{"compound": "Sc(0001)/YF3(010) interface", "method": "r2SCAN+rVV10 with HSE06 band edges", "Ec − EF at the interface [eV]": 2.70}